Within PET-MAD-S 1.6 (machine-learned potential), intermetallic SrMg2InSn (space group #107) is found to have a formation energy of -0.48 eV per atom.
Within MACE-MPA-0+D3(BJ) (machine-learned potential), the indium gallium oxide InGaO2 (space group #166) is found to have a formation energy of -1.59 eV per atom.
Within rMS-RPBEl, the ruthenium selenide RuSe2 (space group #12) (remark: doubtful: it includes the strain energy of another functional's geometry) is found to have a formation energy of -0.25 eV per atom. As measured, RuSe2 (Pa-3) has a formation enthalpy of -175.3 kJ/mol (298 K).
Within SevenNet-l3i5 (machine-learned potential), ScNi2Ag (space group P4/mmm) is found to have a formation energy of -0.26 eV per atom.
BeCd2SeTe2 (space group #44) was studied in r2SCAN+D3(BJ) (remark: doubtful: it includes the strain energy of another functional's geometry), where its formation energy equals -0.51 eV per atom.
Within PBEsol, intermetallic Zr3TiPt4Pd8 (space group #139) is found to have a formation energy of -0.89 eV per atom.
Within PET-MAD-S 1.6 (machine-learned potential), intermetallic SrCaAg2 (space group #123) is found to have a formation energy of -0.26 eV per atom.
Within vdW-DF-cx, NbMoS2Se2 (space group #12) (remark: doubtful: it includes the strain energy of another functional's geometry) is found to have a formation energy of -0.98 eV per atom.